Calculated properties

With r²SCAN, we obtain for Pd substituting for In in rock-salt InP (Fm-3m) (1 in 16) an energy of substitution of -0.07 eV. Calculations on Y substituting for Hf in Hf2V3Rh (R-3m) (1 in 8) with PET-OMat-S (machine-learned potential) yield an energy of substitution of 1.17 eV. With SOGGA11, we obtain for a sulfur substitutional on carbon (SC) (site 4 of 4) in NbTa₃Ti₄C₈ (P1̄, no. 2) (1 in 16) (remark: doubtful: it includes the strain energy of another functional's geometry) an energy of substitution of 0.91 eV. With SevenNet-0 (machine-learned potential), we obtain for Sc substituting for Cu in Cu2Al3 (P-3m1) (1 in 18) an energy of substitution of 0.61 eV. With MS1, we obtain for Si substituting for Al in Mo3Al2C (P4132) (1 in 8) (remark: doubtful: it includes the strain energy of another functional's geometry) an energy of substitution of 0.30 eV. With PET-OMAD-S (machine-learned potential), we obtain for a calcium substitutional on yttrium (CaY) in Ga₂PdY₃Mg₃ (P31m, no. 157) (1 in 9) an energy of substitution of 0.54 eV. Calculations on Ga substituting for Si (3-fold site) in ZrPtSi2 (Cmcm) (1 in 36) with HSE06 (remark: doubtful) yield an energy of substitution of 0.50 eV. With MACE-MPA-0 (machine-learned potential), we obtain for a copper substitutional on nickel (Cu_Ni) in NiVP (P6̄2m, no. 189) (1 in 9) an energy of substitution of 1.13 eV.